Within HSE06, K2La2SnS6 (C2/m) is found to have a calculated VBM–CBM gap of 2.38 eV.